DFT results

When a neutral Ni vacancy (next to 3 Ge) in La2Ni2GeSi (P-6m2) (24-atom cell) is calculated with GGA-PBEsol, the density of states within about 0.4 eV of the Fermi energy is 0.899 states/eV per atom.
When tetragonal Sc-Pt-Au compound Sc3Pt2Au (P4/mmm) is calculated with r²SCAN, the cell length a is 3.304 Å and the unit cell dimension c is 10.03 Å.
We ran GGA-PBEsol on a (0001)-oriented surface of rhombohedral Ta-W compound Ta3W (R-3m) (film thickness 4.7 Å) and found that its workfunction is 3.75 eV.
We ran HSE on monoclinic K4Pt2Te3Se (Cm) and found that its mass density is 5.287 g/cm3, its average nearest-neighbor distance is 2.925 Å, its cell length a is 8.798 Å, its length of lattice vector b is 10.27 Å, its unit cell dimension c is 7.856 Å and its β angle of the conventional unit cell is 116.9 degrees.